DFT results

Compound, Case, Theory, Remark, Result
α-cristobalite SiO2(101) with a single-silanol density of 4.9 nm⁻², "band of the Si-O stretch of OH bonded to Hf and Si (one mode per cell) at the reacting site after the step O-H* + HfCp(NMe2)3 → O-Hf(NMe2)3* + CpH, slab model with a cell area of 1.6 nm²", PBEsol, such values missed their lab check in r2SCAN+rVV10; the product may have lower forms, harmonic normal-mode frequency 845 1/cm
"clean (001) surface of Si0.25Ge0.75, 2×1-reconstructed", "band of the antisymmetric B-H stretch of BH2 bonded to Si (one mode per cell) at the reacting site after the step BH3(g) → BH2* + H* (at the two atoms of one dimer (bare Si and bare Si)), slab model with a cell area of 2.5 nm²", r²SCAN+rVV10, the product may have lower forms, harmonic normal-mode frequency 2650 1/cm; Morse-corrected vibrational frequency 2550 1/cm; harmonic vibrational frequency upon H-to-D isotopic substitution 1982 1/cm
(0001)-oriented β-Si3N4 with 6.0 NH2 and 6.0 NH surface species per nm², "loss peak (mostly the antisymmetric N-H stretch of weakly hydrogen-bonded NH2 bonded to Hf and Si) in the infrared difference spectrum (after less before, reacting groups only, field normal to the surface, 20 cm-1 line width) of the step N-HfCl3* + N2H4 → N-HfCl2(NHNH2)* + HCl (earlier: HfCl4 binds at N-H and loses Cl as HCl), slab model with a cell area of 1.5 nm²", r²SCAN+rVV10, such values missed their lab check in r2SCAN+rVV10; the product may have lower forms, harmonic normal-mode frequency 3554 1/cm
clean Si(001)-2×1, "band of the umbrella of GeH3 bonded to Si (one mode per cell) at the reacting site after the step GeH4(g) → GeH3* + H* (at the two atoms of one dimer (bare Si and bare Sn)), 2.4 nm² cell", rev-vdW-DF2, the product may have lower forms, harmonic normal-mode frequency 736 1/cm
bare Ir(111), "band of the skeletal bend at N bonded to two C and two Ir (mixed with the rock of CH3 bonded to N; the highest in wavenumber of 3 such; one mode per cell) at the reacting site after the step Hf(NMe2)4 → Hf(NMe2)3* + NMe2*, 1.0 nm² cell", PBEsol, such values missed their lab check in r2SCAN+rVV10; the product may have lower forms, harmonic normal-mode frequency 511 1/cm
bare molybdenum (110) substrate, "band of the twist of CH2 bonded to C and three Mo (mixed with the twist of CH2 bonded to C and two Mo; one mode per cell) at the reacting site after the step Et* → CH2=CH2* + H* (earlier: Et is adsorbed alone), slab model with a cell area of 1.1 nm²", r²SCAN+rVV10, such values missed their lab check in r2SCAN+rVV10; the product may have lower forms, harmonic normal-mode frequency 868 1/cm; harmonic vibrational frequency upon H-to-D isotopic substitution 619 1/cm